Calculated properties

Experimentally, Si (Fd-3m) has a smallest direct gap of 3.4 eV (298 K, at Γ). Experimentally, Si (phase not stated) has a band gap of 1.1 eV (indirect, bulk). With HSE06 hybrid DFT, we obtain for Si (elemental silicon) (space group P21/m) a calculated smallest direct gap of 0.80 eV and a calculated E_g (with SOC) of 0.80 eV.